Task: estimate the transition-state theory on ωB97M-V//r2SCAN+rVV10 result for the reaction O-SiMe3* + MoO2Cl2 → O-MoO2Cl* + SiMe3Cl (inhibitor's displacement; following O-H* + SiMe3(NMe2) → O-SiMe3* + HNMe2; the grafted Si is bonded to one O of the surface) on hydroxylated α-cristobalite SiO2(101) with 4.9 single silanols per nm² (1.63 nm² supercell) (remark: not checked against measurements).
Answer: log10(k/s⁻¹) from the adsorbed state at 300 °C -6.1 and log10(k/s⁻¹) from the adsorbed state at 400 °C -3.6

Task: estimate the transition-state theory on ωB97M-V//r2SCAN+rVV10 with a CCSD(T) cluster correction result for the reaction SiH2(g) + Cl* → SiH2Cl* (insertion in a surface bond) at a surface Ge atom next to Ge on Si(001)-2x1:Cl (2.36 nm² supercell) (remark: not checked against measurements; a lower path may exist).
Answer: log10(k/s⁻¹) from the adsorbed state at 400 °C 12.1, log10(k/s⁻¹) from the adsorbed state at 600 °C 12.2, log10(k/s⁻¹) from the adsorbed state at 800 °C 12.2 and log10(k/s⁻¹) from the adsorbed state at 1000 °C 12.3

Task: estimate the transition-state theory on HSE06-D3(BJ)//r2SCAN+rVV10 with a ωB97M-V cluster correction result for the reaction SiHCl3(g) → SiCl3* + H* (dissociative adsorption) at two bonded surface atoms (bare Si and bare Si) on otherwise hydrogen-terminated Si(110) surface (1.25 nm² supercell) (remark: r2SCAN+rVV10 missed its lab check on barriers).
Answer: log10(k/s⁻¹) from the adsorbed state at 800 °C 8.6 and log10(k/s⁻¹) from the adsorbed state at 1000 °C 9.1